1. a-Al2O3-coated a-InGaZn4O7, interstitial O (charge 0; 1.4 Å into the amorphous Al2O3 from the interface; nearest its centre are O at 0.0 Å, Al at 1.7 Å and Al at 1.8 Å) in a stack: PBEsol on HSE06 geometries (remark: atoms' shifts narrowly missed their lab check; one small model of the interface; includes a wider rearrangement of the stack; atoms move off their sites) change in initial-state Al 2p binding energy caused by the defect at one atom 1.7 Å from its centre 0.09 eV, change in initial-state Al 2p binding energy caused by the defect at one atom 1.8 Å from its centre 0.41 eV, change in initial-state In 3d binding energy caused by the defect at one atom 2.3 Å from its centre -0.02 eV, change in initial-state Al 2p binding energy caused by the defect at one atom 2.6 Å from its centre -0.02 eV, change in initial-state O 1s binding energy caused by the defect at one atom 2.6 Å from its centre 0.21 eV, initial-state O 1s binding-energy shift caused by the defect, mean over 2 atoms 2.7 Å from the defect's centre, the 3rd highest in value of 3 sorts there -0.04 eV